First-principles data

harmonic transition-state theory on r2SCAN+rVV10//rev-vdW-DF2 predicts that the reaction cyclo[CCHCH(O)CHCHCH]* + O* → cyclo[CCCH(O)CHCHCH]* + OH* on Mo(321) (remark: the same calculation in rev-vdW-DF2 missed its lab check on barriers) has a log10 of the forward rate constant in s⁻¹ (200 °C, per site at unit coverages) of 1.3, a log10 of the forward rate constant in s⁻¹ (300 °C, per site at unit coverages) of 3.4, a log10 of the forward rate constant in s⁻¹ (400 °C, per site at unit coverages) of 4.9 and a log10 of the backward rate constant in s⁻¹ (300 °C, per site at unit coverages) of 1.6.